Computed values

HfTiGe in No. 139 by SevenNet-l3i5 (machine-learned potential) → E<sub>form</sub> -0.70 eV per atom
Ti<sub>5</sub>MoCo<sub>4</sub> in No. 123 by LDA (remark: doubtful: it includes the strain energy of another functional's geometry) → E<sub>form</sub> -0.33 eV per atom
KAg2YCl6 in R-3 by PBEsol → E<sub>form</sub> -1.53 eV per atom
tetragonal PbSiS₄ in I4̄, #82 by HSE06 → E<sub>form</sub> -0.36 eV per atom
HfMoSn in No. 139 by PET-MAD-S 1.6 (machine-learned potential) → E<sub>form</sub> -0.12 eV per atom
CsAuMgTe<sub>2</sub> in No. 67 by MACE-MPA-0 (machine-learned potential) → E<sub>form</sub> -0.82 eV per atom
monoclinic GaAlIn₂N₄ in Pc, no. 7 by r2SCAN+D3(BJ)-ATM → E<sub>form</sub> -0.64 eV per atom
Ca<sub>3</sub>MgC<sub>8</sub> in No. 71 by r2SCAN → E<sub>form</sub> -0.04 eV per atom
Ga<sub>4</sub>AlN<sub>4</sub>As in No. 44 by PBEsol → E<sub>form</sub> -0.54 eV per atom
Co2Ga2Ge in P-3m1 by AM05 → E<sub>form</sub> -0.34 eV per atom
Zr<sub>2</sub>TiAuN in No. 123 by HSE06 (remark: doubtful: it includes the strain energy of another functional's geometry) → E<sub>form</sub> -1.10 eV per atom
Ga6P2As3Sb in Pmm2 by PET-OMAD-S+D3(BJ) (machine-learned potential) → E<sub>form</sub> -0.26 eV per atom
Ta<sub>2</sub>NbN<sub>3</sub> in No. 190 by PBEsol → E<sub>form</sub> -1.34 eV per atom
Ag<sub>2</sub>Bi<sub>2</sub>O<sub>2</sub>SSe in No. 99 by RPA@r2SCAN → E<sub>form</sub> -0.74 eV per atom
Ba<sub>2</sub>SrCaS<sub>4</sub> in No. 65 by r2SCAN+rVV10 (remark: doubtful: it includes the strain energy of another functional's geometry) → E<sub>form</sub> -2.43 eV per atom
TiV<sub>2</sub>SiC<sub>4</sub> in No. 25 by HSE06 → E<sub>form</sub> -0.04 eV per atom
Y2ScCu3 in P4/mmm by WC (remark: doubtful: it includes the strain energy of another functional's geometry) → E<sub>form</sub> -0.25 eV per atom
TiNbMo in No. 74 by r2SCAN → E<sub>form</sub> 0.08 eV per atom
SrHfN<sub>2</sub> in No. 129 by r2SCAN+SOC → E<sub>form</sub> -1.62 eV per atom
PdInSb in Fmmm by PBEsol → E<sub>form</sub> -0.33 eV per atom
SrCdF<sub>4</sub> in No. 36 by WC (remark: doubtful: it relaxed to a cell whose proportions differ from the given one's by over 8%) → E<sub>form</sub> -3.23 eV per atom
V2Pt2S6TeSe in Cm by HSE06+D3(BJ) → E<sub>form</sub> -0.75 eV per atom
TiZrGe in No. 46 by r2SCAN → E<sub>form</sub> -0.67 eV per atom
K2AuBr2Cl2 in Cmmm by PBEsol → E<sub>form</sub> -1.23 eV per atom
ScAl<sub>2</sub>CNO in No. 166 by PBEsol → E<sub>form</sub> -1.66 eV per atom
PbSn<sub>5</sub>Te<sub>6</sub> in No. 12 by HSE06 → E<sub>form</sub> -0.30 eV per atom
HfRhAu<sub>2</sub> in No. 123 by PBEsol → E<sub>form</sub> -0.49 eV per atom
HfTiGeSi<sub>3</sub> in No. 5 by r2SCAN-L (remark: doubtful: it includes the strain energy of another functional's geometry) → E<sub>form</sub> -0.35 eV per atom
MgGeAs<sub>2</sub>O<sub>8</sub> in No. 12 by MACE-MPA-0 (machine-learned potential) → E<sub>form</sub> -1.71 eV per atom
In<sub>3</sub>B<sub>2</sub>As<sub>4</sub>Sb in No. 160 by PBEsol → E<sub>form</sub> 0.29 eV per atom
GaAl<sub>6</sub>Sb<sub>4</sub>As<sub>3</sub> in No. 160 by r2SCAN → E<sub>form</sub> -0.38 eV per atom
Li<sub>2</sub>Ga<sub>2</sub>Se<sub>3</sub>Te in No. 5 by LDA (remark: doubtful: it includes the strain energy of another functional's geometry) → E<sub>form</sub> -0.80 eV per atom